Formula	Symmetry	Case	Functional	Remark	Result
Si8P7N	Cm, no. 8	-	PBEsol	-	reflectance at 589 nm 41.42 %; refractive index at 589 nm 4.201; extinction coefficient at 589 nm 1.278; refractive index at 193 nm 1.396; extinction coefficient at 193 nm 2.627
KNaLiRhH6	F-43m	-	LDA	-	shear modulus (Hill average) 26.67 GPa; Young's modulus (Hill average) 65.75 GPa; highest zone-centre vibration of the computed cell 1913 cm⁻¹; energy of mixing from Na2LiRhH6 and K2LiRhH6 in the Fm-3m structure 13.85 meV/atom; Poisson's ratio (Hill average) 0.233; longitudinal speed of sound in a polycrystal 5.111 km/s
Nb8MoRh7	Cmmm, no. 65	far pair	HISS	-	density of states within about 0.4 eV of the Fermi level 0.582 states/eV per atom
NiCuTe	P4/nmm, no. 129	-	PET-OMat-S (machine-learned potential)	without LO-TO splitting	highest zone-center phonon frequency 196 cm-1
tantalum tetratelluride	C2/c, no. 15	Mn dopant on a Ta site, 1 in 6	PBEsol	-	lattice constant a 9.207 Å; lattice constant b 9.208 Å; lattice constant c 6.814 Å; mean distance from the doped site to its 8 nearest neighbours 2.827 Å; change in volume per atom 0.427 %
Mg9La16Y2	Cm, no. 8	far pair	BEEF-vdW	doubtful: it includes the strain energy of another functional's geometry	interaction energy of the pair (negative for attraction) -0.022 eV
Ti2GaC	R3m	Si substituting for C, 1 in 7	PBEsol	-	substitution energy 3.1 eV
Fe3Pt4Ni2	C2/m, no. 12	(100) surface, 15.7 Å film	r2SCAN	-	mean distance to the nearest neighbour 2.553 Å; distance between the film's outermost nuclei 14.36 Å; shortest distance between two atoms 2.429 Å